Calculated properties

At the LAK level, F on O's site in a stack of amorphous HfO2 between TiN(001) electrodes (2.0 Å from the electrode's outer plane at interface 1, at a site bonded to 2 Hf + 1 Ti, 8.6×10¹³ per cm²) (remark: one site in one model; not checked against measurements) shows a formation energy at the electrode's Fermi level (against F2 molecules and O2 molecules) of 0.59 eV. According to PBEsol, F on N's site in a stack of orthorhombic Hf0.5Zr0.5O2 between TiN(111) electrodes with 5.6 more O per nm² (1.0 Å inside the electrode from interface 1, at a site bonded to 6 Ti, 6.3×10¹³ per cm²) (remark: one site in one model; not checked against measurements) has a formation energy at the electrode's Fermi level (against F2 molecules and N2 molecules) of 0.64 eV. At the LAK level, Mo on Al's site in a stack of amorphous Al2O3 between Mo(110) electrodes (2.3 Å from the electrode's outer plane at interface 1, at a site bonded to 4 O, 8.9×10¹³ per cm²) (remark: one site in one model; the defect moves or rebonds away from this site; includes another atom's leaving its site; includes a wider rearrangement of the stack; not checked against measurements) shows a formation energy at the electrode's Fermi level (against bcc Mo and fcc Al) of 2.56 eV. At the HSE06 level, an O vacancy in a stack of amorphous HfO2 between W(110) electrodes (5.8 Å from the electrode's outer plane at interface 1, in the amorphous HfO2, at a site bonded to 4 Hf, 8.8×10¹³ per cm²) (remark: one site in one model; not checked against measurements) shows a formation energy at the electrode's Fermi level (against O2 molecules) of 5.85 eV, a scavenging energy to move this site's O into the electrode (negative if favourable) (between the electrode's inner atoms) of 6.37 eV and an energy to move this site's O to the nearer interface (negative if favourable) of 1.48 eV. At the HSE06 level, oxygen vacancy in TiN(001)/m-ZrO₂(010)/TiN(001) stack (+5.5 O/nm²) (interface 2, m-ZrO₂ side, 9.4 Å from the electrode's surface plane, site bonded to 3 Zr, 9.2×10¹³ /cm²) (remark: one site in one model; a lone defect's would differ; not checked against measurements) shows a formation energy at the electrode's Fermi level (against O2 molecules) of 5.85 eV, a scavenging energy to move this site's O into the electrode (negative if favourable) (on an inner site of the electrode's N, which is pushed towards the interface or into it) of 4.93 eV, a scavenging energy to move this site's O into the electrode (negative if favourable) (in a vacancy of N that the electrode already has) of 1.40 eV and an energy to move this site's O to the nearer interface (negative if favourable) of 4.25 eV.